First-principles data

Formula & Space group & Functional & V/N [Å³ per atom] \\
\hline
monoclinic K2ZrI2Br4 & C2/m, #12 & r2SCAN+rVV10 & 35.3 \\